| compound | space group | functional | remark | result |
|---|---|---|---|---|
| CuZn2ScO4 | P-3m1 | DFT-HSE06 | - | calculated smallest direct gap 3.52 eV |
| CrZr31O15N33 | P1 | DFT-r2SCAN | the magnetic order is undecided | highest magnetic moment on any atom 0.90 μ_B |